Calculated properties

GePb3S3Se (Pmmm, orthorhombic)
functional: PET-OMAD-S (machine-learned potential)
shear modulus (Hill average): 26.54 GPa
Young's modulus (Hill average): 68.76 GPa
Poisson's ratio (Hill average): 0.295
longitudinal speed of sound in a polycrystal: 3.543 km/s
transverse speed of sound in a polycrystal: 1.909 km/s
elastic Debye temperature: 217.6 K

ZrPtS2Te2 (P3m1)
functional: rVV10
shear modulus (Hill average): 15.31 GPa
Young's modulus (Hill average): 39.88 GPa
elastic constant C11: 88.50 GPa
elastic constant C12: 31.52 GPa
elastic constant C13: 15.77 GPa
elastic constant C33: 35.88 GPa

Al2As4In3Sb (R3m, rhombohedral)
functional: DFT (PBEsol)
shear modulus (Hill average): 27.11 GPa
Young's modulus (Hill average): 70.19 GPa
elastic constant C11: 96.58 GPa
elastic constant C12: 39.10 GPa
elastic constant C13: 32.86 GPa
elastic constant C33: 110.3 GPa

N2SiZn (R-3m, rhombohedral)
functional: PET-OMat-S (machine-learned potential)
shear modulus (Hill average): 77.85 GPa
Young's modulus (Hill average): 209.0 GPa
elastic constant C11: 483.5 GPa
elastic constant C12: 140.1 GPa
elastic constant C13: 98.17 GPa
elastic constant C33: 369.7 GPa

Ge4S3Te (C2/m, monoclinic)
functional: PET-OMAD-S (machine-learned potential)
shear modulus (Hill average): 30.82 GPa
Young's modulus (Hill average): 79.76 GPa
Poisson's ratio (Hill average): 0.294
longitudinal speed of sound in a polycrystal: 4.523 km/s
transverse speed of sound in a polycrystal: 2.443 km/s
elastic Debye temperature: 295.8 K

Ga2Hf3InIr3Mg3 (Imm2, orthorhombic)
functional: PET-OMAD-S (machine-learned potential)
shear modulus (Hill average): 39.79 GPa
Young's modulus (Hill average): 109.3 GPa
highest zone-centre vibration of the computed cell: 321.9 cm⁻¹
energy of mixing from MgHfIrIn and MgHfIrGa in the F-43m structure: 1.826 meV/atom
Poisson's ratio (Hill average): 0.373
longitudinal speed of sound in a polycrystal: 4.047 km/s

CHfSeZr (P63mc, hexagonal)
functional: PET-MAD-S 1.6 (machine-learned potential)
shear modulus (Hill average): 108.3 GPa
Young's modulus (Hill average): 262.2 GPa
elastic constant C11: 269.2 GPa
elastic constant C12: 71.20 GPa
elastic constant C13: 91.91 GPa
elastic constant C33: 321.2 GPa

Ir2NbO8V (Immm, orthorhombic)
functional: SevenNet-0 (machine-learned potential)
shear modulus (Hill average): 63.53 GPa
Young's modulus (Hill average): 172.8 GPa
Poisson's ratio (Hill average): 0.360
longitudinal speed of sound in a polycrystal: 6.026 km/s
transverse speed of sound in a polycrystal: 2.816 km/s
elastic Debye temperature: 420.2 K